BaSrMg (F-43m) by PET-MAD-S 1.6 (machine-learned potential) => bulk modulus 10 GPa